According to r²SCAN, F located at the Σ5 (001) twist grain boundary of fcc Cu (most stable site, one solute atom per 0.64 nm²) has a shortest F-Cu distance from the solute of 2.02 angstrom, a Bader charge of solute F of -0.76 e and a Voronoi volume VV of solute F of 12.5 Å^3.